Computed values

Q: What does GGA-PBEsol give for MgCu4P2(001) (P42/mnm) (slab thickness = 7.4 Å)?
A: The computed E_gap is 0.00 eV.

Task: estimate the r2SCAN+D3(BJ) result for a neutral N vacancy (site 2 of 3) in Ga2Al4N3P3 (Cm) (24-atom cell, from the pure elements).
Answer: formation enthalpy 3.93 eV

Task: estimate the r²SCAN result for substitutional Pb on the Nb site in Nb2C (P-3m1) (1 out of 18).
Answer: a-axis length 3.143 Å, lattice parameter c 5.026 Å, average distance from the dopant site to its 3 nearest neighbors 2.545 Å and change in average atomic volume 1.573 %

Q: What does GGA-PBEsol give for a neutral C interstitial defect in La2H5 (I41/amd) (cell size N_atoms = 28)?
A: The density of electronic states g(E) within roughly 0.4 eV on either side of the Fermi level is 0.062 states/eV per atom.

Task: estimate the BEEF-vdW result for V4N3 (Fmmm).
Answer: computed E_gap 0.00 eV

Task: estimate the HSE result for 4H-SiC(10-10) (P63mc) (H-capped slab of thickness 10.7 Å).
Answer: E_vac − E_CBM 1.97 eV

Q: What does HSE give for a neutral Zn-site vacancy (next to 2 Rh and 8 Zn) in LaRhZn11 (P-1) (cell size N_atoms = 26)?
A: The density of electronic states g(E) within roughly 0.4 eV on either side of the Fermi level is 0.346 states/eV per atom.

Q: What does HSE03 give for neutral antisite Pd on the Al sublattice in Pd9Al2Bi (P4/mmm) (cell size N_atoms = 48)?
A: The density of electronic states g(E) within roughly 0.4 eV on either side of the Fermi level is 0.473 states/eV per atom.

Q: What does HSE give for neutral antisite Al on the Sb sublattice in Fr2AlSb2 (C2/c) (cell size N_atoms = 30)?
A: The density of electronic states g(E) within roughly 0.4 eV on either side of the Fermi level is 0.450 states/eV per atom.

Q: What does r²SCAN give for TlSe-type InGaSe2(100) (I4/mcm) (slab thickness = 12.1 Å)?
A: The γ_surf is 0.17 J/m2.

Task: estimate the r²SCAN result for a substitutional Ga dopant in alpha-Ti (P63/mmc) (1 out of 36).
Answer: substitution energy -1.13 eV

Task: estimate the GGA-PBEsol result for Y3Bi2S (P-3m1).
Answer: density of electronic states g(E) within roughly 0.2 eV on either side of the Fermi level 0.331 states/eV per atom, Voigt–Reuss–Hill shear modulus 38.99 GPa, E_VRH 98.54 GPa, elastic stiffness constant C11 113.5 GPa, elastic stiffness constant C12 36.30 GPa and elastic stiffness constant C13 55.29 GPa

Q: What does EAM (force field) give for Ti2Pt2CoCu3 (Pm)?
A: The compression modulus is 150 GPa.

Q: What does r²SCAN give for Mn6IrCo (P-6m2)?
A: The density of electronic states g(E) within roughly 0.4 eV on either side of the Fermi level is 1.049 states/eV per atom.

Task: estimate the HSE result for Pb3SnS3Se (R3m).
Answer: formation energy -0.52 eV per atom

Task: estimate the DFT-LDA result for substitutional Mn on the Ni site (6-fold site) in Ti4Ni7Ge6 (Im-3m) (1 out of 14).
Answer: density of electronic states g(E) within roughly 0.4 eV on either side of the Fermi level 0.810 states/eV per atom

Q: What does HSE give for NiSn3 (P63/m) (remark: doubtful: it includes the strain energy of another functional's geometry)?
A: The formation energy is -0.01 eV per atom.

Q: What does HSE give for Ca2Sr6NiPd (Amm2)?
A: The longitudinal sound velocity vl (polycrystalline) is 3.258 km s⁻¹, the shear sound speed (polycrystalline) is 1.941 km s⁻¹ and the Debye characteristic temperature from elastic data is 181.9 K.

Q: What does r²SCAN give for the (10-10) surface of BaRh2In (R-3m) (5.3 Å film)?
A: The γ_surf is 0.80 J/m2.

Task: estimate the r2SCAN+SOC result for a neutral He interstitial in TiTaW14 (Cmmm) (32-atom cell).
Answer: density of electronic states g(E) within roughly 0.4 eV on either side of the Fermi level 0.353 states/eV per atom

Task: estimate the HSE result for Zr2Ti2CrN5 (I4mm) (remark: not the ground state).
Answer: largest local magnetic moment (spin contribution) 2.820 Bohr magnetons

Task: estimate the r²SCAN result for Sc6BiO12(10-11) (R-3) (slab thickness = 11.9 Å).
Answer: average nearest-neighbor distance 2.032 Å, height difference between the highest and lowest nuclei in the film 10.93 Å and shortest interatomic distance d_min 1.957 Å

Task: estimate the SevenNet-l3i5 (machine-learned potential) result for YAlO3 (Pmc21).
Answer: compression modulus 147 GPa
In experiments on YAlO3 (Pnma), the bulk modulus is 192 GPa.

Task: estimate the HISS result for rock-salt GaN (Fm-3m).
Answer: computed maximum bandgap in the neighbourhood of the Fermi energy 2.696 eV and computed electronic gap between occupied and empty levels 2.696 eV
As measured, GaN (2H, P63mc) has a band gap of 3.39 eV (direct).

Q: What does r²SCAN give for a neutral Ge-site vacancy (site 1 of 3) in Sn3Ge3Si8 (R3m) (cell size N_atoms = 42)?
A: The computed electronic gap between occupied and empty levels is 0.000 eV.

Q: What does r²SCAN give for PdCu3Ga3 (P63/m)?
A: The a-axis length is 7.218 Å, the lattice parameter c is 4.183 Å, the theoretical density is 8.908 g cm⁻³, the average nearest-neighbor distance is 2.563 Å and the shortest interatomic distance d_min is 2.541 Å.

Task: estimate the GGA-PBEsol result for a neutral N interstitial defect in Zr10In3Bi3 (P-62m) (32-atom supercell, referenced to the pure elements).
Answer: formation enthalpy -4.08 eV

Task: estimate the HSE result for a neutral O vacancy (4-fold site) in CaH12O6Cl2 (P321) (42-atom cell, from the pure elements) (remark: doubtful: it includes the strain energy of another functional's geometry).
Answer: formation enthalpy 3.47 eV

Q: What does GGA-PBEsol give for wurtzite MgSe?
A: The computed maximum bandgap in the neighbourhood of the Fermi energy is 2.522 eV and the computed electronic gap between occupied and empty levels is 2.522 eV.
When MgSe (zinc blende, F-43m) is measured, the band gap is 4.05 eV (300 K).

Q: What does r2SCAN+rVV10 give for an atomically thin sheet of Mg2Al2S3Te2 (P-3m1) (1L nanosheet)?
A: The ionization potential (IP) is 5.56 eV.

Task: estimate the PBEsol+D3 result for the (100) surface of Al3AsSb2 (I-4m2) (10.6 Å film).
Answer: ionization potential (IP) 4.91 eV

Task: estimate the r²SCAN result for Ca3InGa (Cmcm).
Answer: formation energy -0.43 eV per atom